Calculated properties

We ran r2SCAN+rVV10 on Cl₂F₅Np in P1̄ and found that its absolute value of the spin moment μ_S at the Np site (SOC included) is 1.62 μ_B.
When Ca3RhZn in Pmmn is calculated with r2SCAN meta-GGA, the spectral width of the indefinite-permittivity range is 0.00 eV and the ⟨ε_2^inter⟩ (800–2500 nm) is 27.
We ran r2SCAN meta-GGA on BaMn2Al9 in P6/mmm and found that its average QTAIM atomic volume of Ba is 28.0 Å³, its average QTAIM atomic volume of Mn is 33.1 Å³ and its average QTAIM atomic volume of Al is 14.6 Å³.
When As₂Fr₂In₂O in C2/m is calculated with r2SCAN+rVV10, the m_e* is 0.16 m_e.
We ran r2SCAN meta-GGA on Rh₆Sb₄Y in P6̄m2 and found that its Y-4d N(E_F) per eV per Y atom is 0.47, its Rh-4d N(E_F) per eV per Rh atom is 0.60, its Sb-5s N(E_F) per eV per Sb atom is 0.018 and its Sb-5p N(E_F) per eV per Sb atom is 0.26.
When vanadium(IV) carbonate in P2₁/c is calculated with r2SCAN+U, the effective mass of conduction electrons along a direction inclined 25° to the reciprocal lattice vector a* is 1.9 m_e, the electron effective mass along a direction 6° from [101̄] is 3.1 m_e and the effective electron mass in the b direction is 4.5 m_e.
We ran HSE06 hybrid DFT on C₁₆H₁₂F₅NO₂ in P2₁ and found that its calculated band gap is 3.8 eV.
When GeTa₄Zn in P4/mcc is calculated with r2SCAN meta-GGA, the DOS at E_F is 0.53 per eV per atom.